DFT results

formula  symmetry  functional  remark  mixing energy relative to TaWB and MoWB in the P4/mbm structure [meV per atom]
orthorhombic TaMoW<sub>2</sub>B<sub>2</sub>  Cmmm  HSE12s+SOC  doubtful: it includes the strain energy of another functional's geometry  -8.195